First-principles data

We ran HSE06 on Cd3BeTe4 (P-43m) and found that its theoretical Eg (direct) is 2.03 eV, its theoretical band gap including spin-orbit coupling is 1.73 eV, its theoretical density is 5.61 g/cm³ and its E_compound − E_competing phases is 37 meV atom⁻¹.